First-principles data

| formula | space group | case | method | remark | result |
|---|---|---|---|---|---|
| BeS2Zn | Cm | - | DFT (PBEsol) | - | bulk modulus 86 GPa |
| CuNbSe2 | P63mc | neutral niobium vacancy defect (Vac_Nb), 32-atom simulation cell | hybrid DFT (HSE06) | - | electronic DOS in a window of about ±0.4 eV centered on the Fermi energy 0.179 states/eV per atom |
| SC16 AsGa | Pa-3 | magnesium on the gallium site (Mg_Ga), 1 of 16 replaced | DFT (r2SCAN) | - | substitution energy E_sub -0.11 eV |
| Co2Fe6Ni3Pd | P2/m | neutral nickel-on-iron antisite (Ni_Fe) (next to 2 Co, 4 Fe, 5 Ni and 1 Pd), 24-atom simulation cell | TM | - | electronic DOS in a window of about ±0.4 eV centered on the Fermi energy 0.837 states/eV per atom; spin polarization near E_F -51.97 %; total spin magnetic moment of the cell 40.85 μB; max. atomic spin moment m_s 2.745 μB |
| CNb2Sb | R-3m | (11-20) surface, t_film = 11.4 Å | DFT (LDA) | doubtful: it includes the strain energy of another functional's geometry | surface energy per unit area 2.30 J m⁻² |
| Ru2RhPt | P4mm | - | DFT (PBEsol) | - | θ_D from the mean sound velocity 478.9 K |
| CsSe2Ti | C2/c | - | hybrid DFT (HSE06) | - | bulk modulus 13 GPa |
| Ti2V3C4 | C2/m | (001) surface, 19.0 Å film | hybrid DFT (HSE06) | doubtful: it includes the strain energy of another functional's geometry | surface energy per unit area 2.44 J m⁻² |
| Ti2GeN | R-3m | (11-20) surface, 4.5 Å film | DFT (r2SCAN) | - | surface energy per unit area 1.86 J m⁻² |
| Hf2Ir3Mg | P4/mmm | (1 1 0) surface, t_film = 8.9 Å | DFT (PBEsol) | - | work function 4.45 eV |
| MoTa3W2 | Cmmm | neutral molybdenum-on-tantalum antisite (Mo_Ta) (next to 2 Mo and 6 W), 36-atom simulation cell | N12 | - | electronic DOS in a window of about ±0.4 eV centered on the Fermi energy 0.720 states/eV per atom |
| CuMg3Y3Zn2 | P-62m | - | PET-OMat-S (machine-learned potential) | without LO-TO splitting | highest phonon wavenumber at q = 0 (without LO–TO splitting) 253 cm-1 |
| Ga3BNAs3 | Cm | (010) surface, 7.3 Å film | DFT (r2SCAN) | - | surface energy per unit area 0.31 J m⁻² |
| AuBaCu | P-6m2 | lithium on the gold site (Li_Au), 1 of 8 replaced | DFT (PBEsol) | - | electronic DOS in a window of about ±0.4 eV centered on the Fermi energy 0.433 states/eV per atom |
| AsFr3 | P63/mmc | - | HISS | doubtful: the average over energy may be far from the value at the Fermi level itself, and can even change the other way | electronic DOS in a window of about ±0.4 eV centered on the Fermi energy 0.616 states/eV per atom |
| PbSSnTe | Cm | (0 1 0) surface, t_film = 10.7 Å | HISS | - | theoretical minimum vertical band gap 1.153 eV |